Calculated properties

- Al diffusion in bulk hcp Ru: r²SCAN (remark: this method missed its lab check) migration barrier of the pair of substitutional Al and a vacancy on Ru sites 2.12 eV